PBEsol+DMFT predicts that the (001) surface of CoNi5 (space group P2/m) (6.0 Å film) has a calculated band gap of 0.0 eV. HSE03 gives the (010) surface of K2AgAuS2 (space group C2/m) (9.5 Å film) a calculated band gap of 2.8 eV. vdW-DF2 predicts that Ti2AgCu3 intermetallic (space group No. 156) has a calculated band gap of 0.0 eV. HISS predicts that a (110)-oriented Pb2CdSeTe2 surface (space group No. 12) (4.2 Å film) has a calculated band gap of 2.2 eV.